DFT results

* reactant complex (RC) for RuCl4 + (CH3)2NNH2 → Ru(CH3N(CH3)NH)Cl3 + HCl (protolysis, gas phase), singlet state: r2SCAN-D4//ωB97X-D3(BJ) (remark: not checked against measurements; a ground state's spin is unsure) enthalpy change from the free reactants at 298 K -118.6 kJ/mol
* reactant complex of the protolysis reaction WOF4 + CH3CH(CH3)OH → WO(CH3CH(CH3)O)F3 + HF in the gas phase, singlet state: ωB97M-V//ωB97X-D3(BJ) (remark: not checked against measurements) enthalpy change from the free reactants at 298 K -94.3 kJ/mol
* product complex of the gas-phase silylation Ru(CH2CHCH2)2(cod) + Si2H6 → Ru(CH2CHCH2)(SiH3)(cod) + SiH3CH2CHCH2, singlet; cod: 1,5-cyclooctadiene: PBE0-D3(BJ)//ωB97X-D3(BJ) (remark: not checked against measurements) enthalpy change from the free reactants at 298 K -36.4 kJ/mol
* intermediate in the gas-phase ligand-exchange reaction Ga(C2H5)2F + Zn(C2H5)2 → Ga(C2H5)3 + Zn(C2H5)F, 2S+1 = 1, both reactant-side and product-side bonds present: ωB97M-V//ωB97X-D3(BJ) (remark: not checked against measurements) enthalpy change from the free reactants at 298 K -69.1 kJ/mol
* reactant complex of the gas-phase ligand exchange V(N(CH3)2)4 + AlCl3 → V(N(CH3)2)3Cl + Al(N(CH3)2)Cl2, in the doublet electronic state: ωB97M-V//ωB97X-D3(BJ) (remark: not checked against measurements) enthalpy change from the free reactants at 298 K -179.8 kJ/mol
* product complex of the gas-phase abstraction Ru(CH2CHCHCH2)(PhEt) + O → Ru(cyclo[C(CHCH3)CHCHCHCHCH])(CH2CHCHCH2) + OH, triplet; PhEt: ethylbenzene: PBE0-D3(BJ)//ωB97X-D3(BJ) (remark: not checked against measurements) enthalpy change from the free reactants at 298 K -253.9 kJ/mol
* pre-reaction complex of the gas-phase ligand exchange RhCl(CO)2 + SiF4 → RhF(CO)2 + SiClF3, singlet state: PW6B95-D3(BJ)//ωB97X-D3(BJ) (remark: not checked against measurements) enthalpy change from the free reactants at 298 K -35.5 kJ/mol
* reactant complex (RC) for the insertion reaction Nb(CH3)3Cl2 + SiF2 → Nb(SiClF2)(CH3)3Cl in the gas phase, singlet state: PW6B95-D3(BJ)//ωB97X-D3(BJ) (remark: not checked against measurements) enthalpy change from the free reactants at 298 K -23.5 kJ/mol
* the product complex of the gas-phase protolysis Ir(EtCp)(CO)2 + HCl → IrCl(CO)2 + EtCpH, singlet; EtCpH: 1-ethylcyclopentadiene: r2SCAN-D4//ωB97X-D3(BJ) (remark: not checked against measurements) enthalpy change from the free reactants at 298 K -42.6 kJ/mol
* product complex of the gas-phase abstraction MoH2(EtCp)2 + O → MoH(EtCp)2 + OH, total spin 1: ωB97M-V//ωB97X-D3(BJ) (remark: not checked against measurements) enthalpy change from the free reactants at 298 K -366.9 kJ/mol
* product complex of the vapor-phase ligand exchange Ni(C5H7O2)2 + SiCl4 → Ni(C5H7O2)Cl + SiCl3OC(CH3)(CHC(CH3)(O)), triplet; acac: acetylacetonate: PBE0-D3(BJ)//ωB97X-D3(BJ) (remark: not checked against measurements; a ground state's spin is unsure) enthalpy change from the free reactants at 298 K -32.5 kJ/mol
* the reactant complex of the gas-phase ligand exchange MoH2(O)Cl2 + AlH3 → MoH3(O)Cl + AlH2Cl, singlet: PBE0-D3(BJ)//ωB97X-D3(BJ) (remark: not checked against measurements) enthalpy change from the free reactants at 298 K -115.2 kJ/mol
* product complex of the vapor-phase ligand redistribution SiBr2(CH3)2 + Al(CH3)3 → SiBr(CH3)3 + Al(CH3)2Br, singlet state: ωB97M-V//ωB97X-D3(BJ) (remark: not checked against measurements) enthalpy change from the free reactants at 298 K -127.8 kJ/mol
* pre-reaction complex of the gas-phase ligand exchange TaH3I2 + BH3 → TaH4I + BH2I, singlet state: r2SCAN-D4//ωB97X-D3(BJ) (remark: not checked against measurements) enthalpy change from the free reactants at 298 K -220.2 kJ/mol
* intermediate of the gas-phase oxidative addition Ru(CH3)Cp(CO) + CH4 → RuH(CH3)2Cp(CO), 2S+1 = 1, both reactant-side and product-side bonds present: r2SCAN-D4//ωB97X-D3(BJ) (remark: not checked against measurements) enthalpy change from the free reactants at 298 K -21.7 kJ/mol
* the product complex of the gas-phase protolysis TaH3Cp2 + N2H4 → TaH3(NH2NH)Cp + CpH, singlet: PBE0-D3(BJ)//ωB97X-D3(BJ) (remark: not checked against measurements) enthalpy change from the free reactants at 298 K 73.7 kJ/mol